Simulation summary

According to HSE, LaCuAs [P63/mmc] (keeping the LaAgAs lattice) has a D(E) averaged from about 0.2 eV below to about 0.2 eV above EF of 0.772 states/eV per atom.
At the HSE level, B2 MnPd (remark: not the ground state) shows a D(E) averaged from about 0.2 eV below to about 0.2 eV above EF of 0.391 states/eV per atom, an electron spin polarization in an energy window around EF of -27.87 % and a highest spin magnetic moment among all atomic sites of 4.497 μB. In experiments on MnPd (CuAuI type, P4/mmm), the ordered moment is 4.4 μB (for Mn, 298 K, neutron diffraction).